4H-SiC, Ag interstitial, 4H polytype, charge 0, spin 1/2, about Cs symmetry, nucleus: Si with 3 C at 1.79 to 1.96 Å, 1 Ag at 2.15 Å and 3 Si at 2.44 to 2.55 Å, with the most spin
functional: r2SCAN on HSE06 geometries
remark: this charge is never the stable one; the isotropic part lacks core polarization
Fermi-contact hyperfine coupling a for silicon-29: -399 MHz
silicon-29 dipolar hyperfine coupling constant (A∥ − A_iso)/2: -44.4 MHz

Si, Li–Au complex (Li_{i}–Au_{Si}), charge +1, spin 3/2, about C3v symmetry, nucleus: Si with 4 Si at 2.34 to 2.35 Å, 6.08 Å from the atom with the most spin, mean of 3 alike
functional: r2SCAN on HSE06 geometries
remark: the ground state is unsure; the isotropic part lacks core polarization
Fermi-contact hyperfine coupling a for silicon-29: -5.13 MHz
silicon-29 dipolar hyperfine coupling constant (A∥ − A_iso)/2: -1.48 MHz